- a 2-atom Al cluster on monolayer MoS2, lowest form found, unreacted with the surface: HSE06+D3(BJ)//r2SCAN+rVV10 (remark: the same calculation in r2SCAN+rVV10 missed its lab check) binding energy per atom against free atoms (positive if bound) 1.77 eV